DFT results

When the reaction AsH2C(CH3)3(g) → AsHC(CH3)3* + H* (dissociative adsorption; AsHC(CH3)3 goes to the In atom and H to the Sb atom) at two bonded surface atoms (bare In and bare Sb) on clean InSb (110) (1.80 nm² cell) is calculated with r2SCAN+rVV10, the As-In distance at the transition state (a bond that the reaction forms) is 2.67 Å, the H-Sb distance at the transition state (a bond that the reaction forms) is 1.90 Å, the As-H distance at the transition state (a bond that the reaction breaks) is 1.97 Å and the lower bound on the transition state's imaginary frequency is 538 cm-1.